Simulation summary

Calculations on the reaction Cl* + SiH3Cl → H* + SiH2Cl2 on Cl-covered Si0.5Ge0.5(100)-(2×1) in which both atoms of every dimer carry one Cl each (cell footprint 1.22 nm²) with r2SCAN+rVV10 (remark: one random arrangement of the alloy) yield a Si-Cl distance at the transition state (a bond that the reaction forms) of 2.49 Å, a H-Si distance at the transition state (a bond that the reaction forms) of 1.63 Å, a Cl-Si distance at the transition state (a bond that the reaction breaks) of 2.32 Å, a Si-H distance at the transition state (a bond that the reaction breaks) of 1.70 Å, a lower bound on the transition state's imaginary frequency of 249 cm-1 and a zero-point correction to the transition-state energy (relative to the separated reactants) of 0.01 eV.